Q: What does DFT-r2SCAN give for Zr3Ge2 (space group P4/mbm)?
A: The plasma frequency is 3.36 eV, the rms Fermi velocity is 3.30 ×10⁵ m/s, the resistivity times mean free path is 14.9 ×10⁻¹⁶ Ω m², the lowest plasma frequency is 3.20 eV, the highest plasma frequency is 3.66 eV and the resistivity times mean free path along best axis is 12.5 ×10⁻¹⁶ Ω m².

Q: What does DFT-r2SCAN give for Li3B5O10H2 (space group P41212)?
A: The mean Bader basin volume (Li) is 3.2 Å³, the mean Bader basin volume (H) is 2.0 Å³, the mean Bader basin volume (B) is 1.4 Å³ and the mean Bader basin volume (O) is 14.9 Å³.

Q: What does DFT-r2SCAN give for AuPd2La2 (space group Cmmm)?
A: The colour CIELAB (L*) is 70, the colour CIELAB (a*) is 5, the colour CIELAB (b*) is 2 and the colour CIELAB (C*) is 5.

Q: What does DFT-HSE06 give for Ag3As2O8 (space group P1)?
A: The sizes of the largest moments within atomic spheres (Ag) is 0.50 μB and the sizes of the largest moments within atomic spheres (O) is 0.19 μB.

Q: What does DFT-r2SCAN give for Sn4Ag3PdSr2 (space group P-4m2)?
A: The mean Bader basin volume (Sr) is 20.7 Å³, the mean Bader basin volume (Pd) is 24.4 Å³, the mean Bader basin volume (Ag) is 24.7 Å³ and the mean Bader basin volume (Sn) is 27.6 Å³.

Task: estimate the r²SCAN+rVV10 result for ZnGeF4 (space group C2/c).
Answer: field gradient Vzz (Zn) -5.31 ×10²¹ V/m², field gradient's asymmetry (Zn) 0.59, quadrupole coupling size (Zn) 15.7 MHz, highest NQR line (Zn) 4.43 MHz, field gradient Vzz (Ge) -9.47 ×10²¹ V/m² and field gradient's asymmetry (Ge) 0.90

Task: estimate the r²SCAN+U result for MoFeF5 (space group C2/c).
Answer: magnetisation 0.12 T

Task: estimate the DFT-r2SCAN result for Ga4AgCoSc2 (space group Amm2).
Answer: electrons per atom (filled shells, Sc 3d) 1.8, band centre from the Fermi level (filled shells, Sc 3d) -1.87 eV, electrons per atom (filled shells, Co 3d) 8.0, band centre from the Fermi level (filled shells, Co 3d) -1.37 eV, electrons per atom (filled shells, Ag 4d) 9.6 and band centre from the Fermi level (filled shells, Ag 4d) -6.08 eV

Q: What does DFT-r2SCAN give for GaInPt5 (space group P4/mmm)?
A: The permittivity at 633 nm (ε1) is -3.0 and the permittivity at 633 nm (ε2) is 22.

Q: What does r²SCAN+rVV10 give for BiBa4AsO (space group Cmcm)?
A: The elastic constant (C11) is 74.8 GPa, the elastic constant (C12) is 23.8 GPa, the elastic constant (C13) is 24.9 GPa, the elastic constant (C22) is 63.6 GPa, the elastic constant (C23) is 20.4 GPa and the elastic constant (C33) is 74.1 GPa.

Q: What does DFT-HSE06 give for Ce2TeS2 (space group P-3m1)?
A: The calculated least direct gap is 2.66 eV.

Task: estimate the DFT-r2SCAN result for Ag3Mg2Sr (space group P6/mmm).
Answer: interband ε2 (3 eV) 4.3 and interband ε2 (5 eV) 3.4

Q: What does DFT-r2SCAN give for Ir4MnSc3 (space group P4/mmm)?
A: The shear modulus is 86.3 GPa, the Young's modulus is 224 GPa, the Poisson ratio is 0.30, the density is 12.5 g/cm³, the hydrostatic bulk modulus is 186 GPa and the universal anisotropy index is 0.20.

Task: estimate the DFT-r2SCAN result for Zn12Cu5Zr2 (space group R-3m).
Answer: absorption of a small sphere in water (400 to 700 nm) 19 μm²/μm³ and absorption of a small sphere in water (700 to 1350 nm) 4.7 μm²/μm³

Task: estimate the DFT-r2SCAN result for Zn7La2Ge (space group P-4m2).
Answer: plasma frequency 4.44 eV, rms Fermi velocity 6.09 ×10⁵ m/s, resistivity times mean free path 15.8 ×10⁻¹⁶ Ω m², lowest plasma frequency 3.39 eV, highest plasma frequency 4.88 eV and resistivity times mean free path along best axis 13.0 ×10⁻¹⁶ Ω m²

Q: What does DFT-r2SCAN give for MoMn4Al (space group F-43m)?
A: The mean spins with what they induce (Mn) is 2.17 μB.

Q: What does r²SCAN+rVV10 shifted to the HSE06 gap give for ErO2H2Br (space group P21/m)?
A: The refractive index at 589 nm (nearly perpendicular to the bc plane) is 1.86, the refractive index at 589 nm (along b) is 1.93 and the refractive index at 589 nm (at 5° from c) is 1.96.

Q: What does r²SCAN+U give for PtCu2Ho2Ba3O10 (space group C2/m)?
A: The mean Bader charge (Ba) is 1.58 e, the mean Bader charge (Ho) is 2.16 e, the mean Bader charge (Cu) is 1.05 e, the mean Bader charge (Pt) is 1.45 e and the mean Bader charge (O) is -1.26 e.

Q: What does DFT-r2SCAN give for Sc2Sr3Si3O12 (space group Ia-3d)?
A: The mean Bader basin volume (Sr) is 15.6 Å³, the mean Bader basin volume (Sc) is 8.4 Å³, the mean Bader basin volume (Si) is 2.9 Å³ and the mean Bader basin volume (O) is 14.6 Å³.

Q: What does DFT-r2SCAN give for HfSbH (space group P-6m2)?
A: The electron mass (in the ab plane) is 0.47 m_e and the electron mass (along c) is 0.49 m_e.

Task: estimate the DFT-r2SCAN result for Li6Po2Se (space group I4/mmm).
Answer: energy above hull 26 meV/atom, cohesive energy 2.94 eV/atom, density 4.40 g/cm³ and formation energy with spin-orbit coupling -1.064 eV/atom

Task: estimate the DFT-r2SCAN result for SnIr2Mg8 (space group Immm).
Answer: width of hyperbolic range 0.00 eV and mean interband ε2 from 800 to 2500 nm 46

Q: What does r²SCAN+rVV10 give for HgI3 (space group C2)?
A: The energy of formation is -0.24 eV per atom.

Q: What does r²SCAN+SOC give for IrRuFeW (space group Pmmm)?
A: The orbital moments (spins along a, Fe) is 0.064 μB and the orbital moments (spins along b, Fe) is 0.061 μB.